| Compound | Symmetry | Case | Theory | Remark | Result | expt. |
|---|---|---|---|---|---|---|
| hexagonal Cu5Al(10-10) | P-62m | 3.8 Å thick film | r²SCAN | - | density of states within about 0.2 eV of the Fermi energy 0.336 states/eV per atom | - |
| orthorhombic InAlSe3 | Cmc2_1 | - | GW (G₀W₀@r²SCAN) | - | calculated largest gap near EF 2.046 eV; calculated energy separation between the highest filled and lowest empty states 2.046 eV | - |
| hexagonal TiCu3Al2(10-10) | P6_3/mmc | 10.6 Å thick film | r²SCAN+rVV10 | - | specific surface energy 2.20 J/m^2 | - |
| orthorhombic Au6Ag5Cu(0 0 1) | Immm | 6.1 Å thick film | EAM (force field) | - | specific surface energy 1.01 J/m^2 | - |
| orthorhombic Tl2Au4S3 | Pmmn | neutral S-on-Au antisite defect (S_Au) (site 1 of 2), supercell of 36 atoms | r²SCAN+D3(BJ) | - | net spin magnetic moment per cell 1 μ_B; largest on-site spin moment 0.248 μ_B | - |
| rhombohedral LiSnAs(10-11) | R-3m | 10.8 Å thick film | GAM | - | specific surface energy 0.20 J/m^2 | - |
| Pd3Sn | I4/mmm | neutral Sn-on-Pd antisite (site 2 of 2), 32-atom cell | r²SCAN | - | density of states within about 0.4 eV of the Fermi energy 0.402 states/eV per atom | - |
| orthorhombic Fr4RbBr5(1 0 0) | Immm | 10.2 Å thick film | r²SCAN | - | CBM depth below vacuum 1.33 eV | - |
| orthorhombic perovskite BTO | - | substitutional Ir on the Ti site (Ir_Ti), site fraction 1/6 | MS1 | - | calculated largest gap near EF 1.446 eV; calculated energy separation between the highest filled and lowest empty states 0.000 eV | undoped BaTiO3 (tetragonal perovskite): band gap = 3.2 eV (approximate value) |
| LaAuGaAl2 | - | (100) film, about 9 Å thick ({100} on the underlying tetragonal axes), with In for the outermost Al | HSE | - | density of states within about 0.2 eV of the Fermi energy 0.388 states/eV per atom | - |
| tetragonal HfAuN(1 0 0) | I4/mmm | 3.9 Å thick film | optB88-vdW | - | CBM depth below vacuum 3.94 eV | - |
| trigonal PbSnS2(10-10) | P-3m1 | 8.3 Å thick film | HISS | doubtful: it includes the strain energy of another functional's geometry | specific surface energy 0.27 J/m^2 | - |
| Mg2Rh5B2Ge | P4/mbm | Zn substituting for Mg, 25% Zn | GGA-PBEsol | - | density of states within about 0.4 eV of the Fermi energy 0.229 states/eV per atom | - |
| orthorhombic Bi3InSe6 | Cmc2_1 | substitutional Sn on the In site (Sn_In), site fraction 1/4 | HSE | - | substitutional energy 1.09 eV | - |
| hexagonal rubidium nickel tribromide(11-20) | P6_3/mmc | 14.5 Å thick film | HSE | not the ground state | net spin moment 0.40 μB per atom | - |
| hexagonal barium disilicide | P6/mmm | substitutional Cs on the Ba site (Cs_Ba), with 4.17% cesium | r²SCAN | - | density of states within about 0.4 eV of the Fermi energy 0.501 states/eV per atom | - |